Computed values

wurtzite InSb was studied in the study of doping limits (r²SCAN+rVV10, against HSE06's band edges), where its p-type doping limit above the valence-band top equals -0.77 eV and its n-type doping limit below the conduction-band bottom equals -0.71 eV.
Within r²SCAN+rVV10, Hf3Ni3As4 in I-43d is found to have a shear modulus of 80 GPa and a Young's modulus of 205 GPa.
MoBiTlO5 in P-1, no. 2 was studied in r2SCAN, where its volume equals 18.9 Å³/atom.
Al9Nb2Zr4Mg2Sc2 in R-3m, no. 166 was studied in r2SCAN, where its volume equals 18.5 Å³/atom.
InBa4O in Cmcm, no. 63 was studied in rev-vdW-DF2, where its formation energy equals -1.06 eV/atom.
BiDy3Rb4O8 in P63/mmc, no. 194 was studied in HSE06 (remark: 4f moments left out), where its magnetic moment equals 0.00 μB/atom.
Within r2SCAN, InAu2 in I4/mmm, no. 139 is found to have a volume of 19.4 Å³/atom.
The (1 2 1) surface plane of Au2CuO4 in I41/a, no. 88 was studied in r²SCAN+U+rVV10 (remark: may be polar), where its surface energy equals 1.67 J/m2.
The (1 0 -1) surface plane of Ti2Te3S in C2/m, no. 12 was studied in r²SCAN+rVV10, where its surface energy equals 0.17 J/m2.
Within r2SCAN, Pt8Zn in I4/mmm is found to have a shear modulus of 78 GPa and a Young's modulus of 213 GPa.
Within r2SCAN, BaKHO in P4/nmm, no. 129 is found to have a volume of 21.5 Å³/atom.
Within DD-r²SCANH with spin-orbit coupling, SnZn3As2Te2 in P-4m2, no. 115 is found to have a calculated band gap of 1.00 eV.
Within r2SCAN, brannerite-type MgV2O6 in C2/m is found to have a shear modulus of 39 GPa and a Young's modulus of 96 GPa.
Bi2CoO7S in Pbcm, no. 57 was studied in r²SCAN+U+rVV10, where its density equals 6.90 g/cm³ and its energy above competing phases equals 2 meV/atom.
V7CsO16 in P-4, no. 81 was studied in r2SCAN, where its volume equals 14.1 Å³/atom.
The Li_Zn defect in SnBeZnSiN4 in Pc, no. 7 was studied in the study of a defect (r²SCAN, against HSE06's band edges, with one trapped carrier's self-interaction removed), where its defect's formation energy in mid-gap, under the growth that favours it equals 0.84 eV.
NiMg2Nd in Cmcm, no. 63 was studied in r2SCAN (remark: 4f levels left out), where its calculated band gap equals 0.00 eV.
tetragonal As2O5 was studied in G0W0 with spin-orbit coupling, where its calculated band gap equals 4.73 eV.
Within r²SCAN+rVV10, RbCsC2O4 in P21/c, no. 14 is found to have a depth of the self-trapped hole's level of 3.00 eV and a hole self-trapping energy of 1.27 eV.
wolframite-type VInO4 was studied in r2SCAN, where its formation energy equals -2.22 eV/atom.
Within r²SCAN+rVV10, the (1 0 3) surface plane of Mg7Ba6F26 in Immm, no. 71 is found to have a surface energy of 0.80 J/m2.
Ga4Ni6Mg9O21 in Cm, no. 8 was studied in HSE06 (on a learned potential's structures, which DFT didn't relax again where its forces were small, with any size correction from that potential's own relaxations, and in HSE06's lattice), where its migration barrier for interstitial Cu along the easiest path, by HSE06 equals 0.2 eV.
Within r2SCAN, Y2OS2 in Pnma, no. 62 is found to have a density of 4.40 g/cm³, an energy above competing phases of 101 meV/atom and a cohesive energy of 6.26 eV/atom.
In experiments on BAs (F-43m), the smallest direct gap is 4.12 eV (298 K, ellipsometry) and the band gap is 1.8 eV (approximate value). Within HSE06, BAs in P63mc is found to have a calculated least direct gap of 3.34 eV and a calculated band gap with spin-orbit coupling of 1.82 eV.